Calculated properties

| crystal | space group | case | method | remark | result |
|---|---|---|---|---|---|
| InAl5N4As2 | R3 | Zn substituting for Al (site 2 of 3), 1 in 10 | r2SCAN+D3(BJ)-ATM | doubtful | net spin moment of the cell 0.250 μB; largest spin moment on one atom 0.054 μB |
| Ba₂BiNbO₆ | R3, #146 | point defect Nbᵢ×, 30-atom supercell | optB88-vdW | doubtful | net spin moment of the cell 0.124 μB; largest spin moment on one atom 0.055 μB |
| scrutinyite (lead dioxide) | - | point defect In_Pb, substitution level 1/8 | PBEsol+SOC | - | net spin moment of the cell 1.058 μB; largest spin moment on one atom 0.361 μB; largest orbital moment on one atom, in size 0.003 μB |
| In3Ga5P7Sb | Pm | Ti substituting for In (site 2 of 3), 1 in 6 | DFT-LDA | doubtful: the moment doesn't fit the electron count, so bands are partly filled on this k-mesh | net spin moment of the cell 0.866 μB; largest spin moment on one atom 0.502 μB |
| In₃Ga₃P₅As | Pm, #6 | point defect As_Ga× (site 2 of 3), 24-atom supercell | r2SCAN meta-GGA | - | net spin moment of the cell 0.000 μB; largest spin moment on one atom 0.000 μB |
| Al8PAs5Sb2 | Pm | neutral Al vacancy (site 7 of 8), 64-atom cell | r2SCAN+D3(BJ) | doubtful: the moment doesn't fit the electron count, so bands are partly filled on this k-mesh | net spin moment of the cell 2 μB; largest spin moment on one atom 0.344 μB |
| Cu2CoSnSe4 | I-42m | Zn substituting for Cu, 1 in 8 | r2SCAN+rVV10 | doubtful | net spin moment of the cell 0.000 μB; largest spin moment on one atom 2.257 μB |
| Cd₅HgS₂Se₄ | P3, #143 | point defect Au_Cd (next to 1 S and 3 Se), substitution level 1/15 | DFT-LDA | doubtful | net spin moment of the cell 0.500 μB; largest spin moment on one atom 0.092 μB |
| chalcopyrite silver gallium telluride | - | point defect Ti_Ag, substitution level 1/8 | HSE06 hybrid DFT | doubtful | net spin moment of the cell 0.247 μB; largest spin moment on one atom 0.022 μB |
| MnNiSe2O8 | P-3m1 | neutral Se vacancy, 36-atom cell | SCAN+rVV10 | not the ground state; doubtful | net spin moment of the cell 15 μB; largest spin moment on one atom 3.702 μB |
| H₂HgNCl | Pmma, #51 | point defect V_N×, 40-atom supercell | rVV10 | - | net spin moment of the cell 1 μB; largest spin moment on one atom 0.116 μB |
| hcp iron | P6₃/mmc, #194 | point defect Rh_Fe, substitution level 1/36 | r2SCAN meta-GGA | doubtful: the cells may be in different spin or electronic states, so their differences needn't come from the stated change | net spin moment of the cell 91.53 μB |
| LiTaRuSi | F4̄3m, #216 | point defect Si_Ru×, 32-atom supercell | DFT-LDA | doubtful | net spin moment of the cell 0.000 μB |
| MnAgIn₂Se₄ | I4̄2m, #121 | point defect V_In×, 32-atom supercell | HSE06 hybrid DFT | - | net spin moment of the cell 19.55 μB; largest spin moment on one atom 4.504 μB |
| CsLiSeO₄ | F4̄3m, #216 | point defect V_Li×, 56-atom supercell | DFT (PBEsol) | - | net spin moment of the cell 0.999 μB; largest spin moment on one atom 0.056 μB |
| Nb₃TeCl₇ | - | point defect V_Cl× (site 2 of 3) in a sheet, 33-atom supercell | HSE06 hybrid DFT | - | net spin moment of the cell 1 μB |
| scheelite-type yttrium orthovanadate | - | point defect Pd_V, substitution level 1/8 | r2SCAN meta-GGA | - | net spin moment of the cell 1 μB; largest spin moment on one atom 0.309 μB |
| wurtzite MgTe | P63mc | P substituting for Mg, 1 in 24 | r2SCAN meta-GGA | - | net spin moment of the cell 1 μB; largest spin moment on one atom 0.494 μB |
| ferrous pyrophosphate | C2/m, #12 | point defect Sb_P, substitution level 1/6 | DFT (PBEsol) | - | net spin moment of the cell 24 μB; largest spin moment on one atom 3.477 μB |
| MgNbOsGa | F4̄3m, #216 | point defect Nb_Mg×, 32-atom supercell | WC | doubtful: the moment doesn't fit the electron count, so bands are partly filled on this k-mesh | net spin moment of the cell 0.632 μB; largest spin moment on one atom 0.185 μB |
| cesium octahydrotriborate | Cmcm, #63 | point defect V_H× (site 2 of 3), 72-atom supercell | r2SCAN+rVV10 | - | net spin moment of the cell 1 μB; largest spin moment on one atom 0.101 μB |
| Ba₂TiSnO₆ | Fm3̄m, #225 | point defect Tiᵢ×, 40-atom supercell | HLE16 | doubtful | net spin moment of the cell 0.063 μB |
| ScInN₂ | P3m1, #156 | point defect Pb_Sc (site 1 of 3), substitution level 1/9 | LAK | - | net spin moment of the cell 1 μB; largest spin moment on one atom 0.149 μB |
| Cd₅S₃Te₂ | Cm, #8 | point defect P_S (site 2 of 3), substitution level 1/9 | HISS | doubtful: the k-mesh, or the interpolation on it, may be too coarse | net spin moment of the cell 0.000 μB |